Crystal, Symmetry, Case, Theory, Result
ZnMoO4, P2/c, "Si substituting for Mo, 1 in 4", HSE06, "a-axis lattice constant 4.669 angstrom; cell length b 5.724 angstrom; length of lattice vector c 4.839 angstrom; ⟨dNN⟩ (dopant site, 4-fold coordination) 1.765 angstrom; relative variation of the volume per atom -2.177 %"
ZnCo3, No. 187, -, r2SCAN, a-axis lattice constant 2.528 angstrom; length of lattice vector c 8.195 angstrom
AlInPSb, No. 26, -, r2SCAN, a-axis lattice constant 4.194 angstrom; cell length b 7.366 angstrom; length of lattice vector c 7.025 angstrom
TaZr2TiSe8, No. 12, "tellurium substitutional on selenium (site 1 of 4), 1/16 substitution", r2SCAN+D3(BJ), "a-axis lattice constant 25.61 angstrom; cell length b 3.664 angstrom; length of lattice vector c 6.351 angstrom; ⟨dNN⟩ (dopant site, 3-fold coordination) 2.804 angstrom; relative variation of the volume per atom 1.615 %"